DFT results

- MoRuN2 (P63/mmc): r²SCAN a-axis lattice constant 2.878 Å, unit-cell parameter c 11.10 Å, mass density 9.392 g/cm^3, mean nearest-neighbour distance 2.144 Å